DFT results

- amorphous In-Ga-Zn-O (In:Ga:Zn = 2:1:1), O atom (bonded to 1 In, 1 Ga and 2 Zn; 3.73 Å from the defect) at interstitial H (charge -1; as a hydroxyl; nearest metals Ga at 2.4 Å, In at 2.7 Å, In at 2.9 Å, Zn at 2.9 Å and In at 3.1 Å): HSE06 on r2SCAN geometries (remark: such values missed their lab check; a learned potential made the glass; the structure isn't a minimum in HSE06; it may ionize in a larger cell; metals trap two of the electrons, and in HSE06 such forms are almost never as stable as charge +1; includes a lasting rearrangement of the glass) ¹⁷O quadrupolar coupling constant C_Q 2.95 MHz